Computed values

Q: What does HSE06-D3(BJ)//r²SCAN+rVV10 give for the reaction Zn(CH3)2(g) → ZnCH3* + CH3* (dissociative adsorption) at two atoms of one trimer (bare As and bare As) on bare (111)B face of InAs reconstructed with 2×2 periodicity (surface supercell of 1.92 nm²) (remark: not checked against measurements)?
A: The adsorption energy before reaction (negative if bound) is -0.66 eV.

Q: What does RPBE//r²SCAN+rVV10 give for the reaction O-AlMeCl* + H2O → O-AlCl(OH)* + CH4 (co-reactant's ligand exchange; following O-H* + AlMe2Cl → O-AlMeCl* + CH4; the grafted Al is bonded to one O and one OH of the surface) on hydroxylated hexagonal La2O3(0001), with 10.0 OH per nm² (1.20 nm² cell) (remark: not checked against measurements)?
A: The adsorption energy before reaction (negative if bound) is -0.28 eV, the reaction energy ΔE, separated reactants → separated products is -1.49 eV, the E_rxn at the most stable site found (separated products vs. separated reactants) is -1.53 eV, the E(adsorbed products) − E(separated reactants), before desorption is -1.38 eV and the energy required to desorb the gaseous product is -0.10 eV.

Task: estimate the RPBE//r²SCAN+rVV10 result for the reaction O-Mn(C5H5)* + N2H4 → O-Mn(NHNH2)* + CpH (co-reactant's ligand exchange; following O-H* + MnCp2 → O-Mn(C5H5)* + CpH; the grafted Mn is bonded to one O and one OH of the surface) on OH-terminated α-cristobalite SiO₂(101), 4.9 single SiOH/nm² (surface supercell of 1.63 nm²) (remark: not checked against measurements; the reference surface isn't in its lowest form).
Answer: adsorption energy before reaction (negative if bound) -0.28 eV and E_rxn at the most stable site found (separated products vs. separated reactants) 0.61 eV

Q: What does rev-vdW-DF2//r²SCAN+rVV10 give for the etch step (*GeH)(*Si)2SiH + H2O2(g) → (*Si)2SiH(OH) + *GeH(OH) (H2O2 breaking the Si-Ge dimer bond) on Si0.5Ge0.5(100)-(2×1), with one H on each dimer atom (at the Si that starts bonded to H at 1.49, Si at 2.35, Si at 2.36 and Ge at 2.46 Å, whose 2.46 Å bond breaks, 1.22 nm² cell) (remark: not checked against measurements; one random arrangement of the alloy)?
A: The reactant adsorption energy (negative if bound) is -0.24 eV and the product energy relative to the separated reactants is -4.41 eV.

Q: What does rev-vdW-DF2//r²SCAN+rVV10 give for the reaction NH3 → NH2* + H* (dissociative adsorption) on clean (1̄11) face of m-HfO₂ (simulation cell of area 1.31 nm²) (remark: not checked against measurements)?
A: The reactant adsorption energy (negative if bound) is -1.32 eV, the reaction energy ΔE (separated reactants → product) is -0.66 eV and the energy of reaction from the separated reactants to the product, minimized over the sites tried is -1.12 eV.

Q: What does ωB97M-V//r²SCAN+rVV10 give for the ligand transfer F* + AlCl3 → Cl* + AlFCl2, which hands Cl to a top Mg atom (originally bonded to 5 F) on MgF2(110) (1.58 nm² cell) (remark: not checked against measurements)?
A: The adsorption energy before reaction (negative if bound) is -2.42 eV.

Q: What does r²SCAN+rVV10 give for the etch step SF4(g) → F (on 1 Zn) + SF3 (on 1 S and 1 Zn) (SF4 breaking its S-F bond) on clean zincblende ZnS(110) (cell area 1.22 nm²) (remark: not checked against measurements)?
A: The adsorption energy before reaction (negative if bound) is -0.70 eV and the reaction energy relative to the separated reactants is -0.13 eV.

Q: What does HSE06-D3(BJ)//r²SCAN+rVV10 give for the etch step *GaCl + HCl(g) → *GaCl-Cl + H (on 1 P), where Cl is shared with Ga (HCl splitting its H-Cl bond; once the site has reacted with 1 HCl) on adsorbate-free GaP(110) (cell area 1.25 nm²) (remark: not checked against measurements)?
A: The adsorption energy before reaction (negative if bound) is -0.75 eV and the reaction energy relative to the separated reactants is -0.48 eV.

Q: What does RPBE//r²SCAN+rVV10 give for the etch step ClF3(g) → ClF2 (near the surface, with no covalent bond to it) + F (on 1 Se), where the ClF2 is held as an anion (ClF3 breaking its Cl-F bond) on monolayer WSe2 (1.51 nm² cell) (remark: not checked against measurements)?
A: The reactant adsorption energy (negative if bound) is -0.01 eV and the product energy relative to the separated reactants is -0.10 eV.

Q: What does ωB97M-V//r²SCAN+rVV10 with a CCSD(T) cluster correction give for the etch step H2O2(g) → H2O (near the surface, with no covalent bond to it) + O (on a further C and a further H), with the surface's C-H parted (the first reaction of H2O2 near the C-C dimer bond of (*C)2(*CH)CH) on diamond(100)-(2×1), with one H on each dimer atom (1.01 nm² cell) (remark: not checked against measurements)?
A: The adsorption energy before reaction (negative if bound) is -0.20 eV and the reaction energy relative to the separated reactants is -3.23 eV.

Task: estimate the rev-vdW-DF2//r²SCAN+rVV10 result for the etch step CHF3(g) → CF2 (on 2 Si) + F (on 1 Si) + H (on 1 Si), with the surface's Si-Si parted (CHF3 breaking its C-F bond) on bare Si(111), with adatoms and rest atoms (2×2) (1.54 nm² cell) (remark: not checked against measurements).
Answer: adsorption energy before reaction (negative if bound) -0.25 eV and reaction energy relative to the separated reactants -2.67 eV

Task: estimate the RPBE//r²SCAN+rVV10 result for the reaction AsH2C(CH3)3(g) + Cl* → AsHC(CH3)3* + HCl(g) (exchange with a surface group; the molecule's H atom bonds to the surface group's Cl atom, and the rest of the molecule stays on the surface) at a surface Ga atom at the trench's edge on otherwise clean GaAs(001)-β2(2×4) surface (adjacent As-H group, surface supercell of 2.55 nm²) (remark: not checked against measurements).
Answer: adsorption energy before reaction (negative if bound) -0.07 eV, reaction energy ΔE, separated reactants → separated products 0.79 eV, E(adsorbed products) − E(separated reactants), before desorption 0.72 eV and energy required to desorb the gaseous product 0.07 eV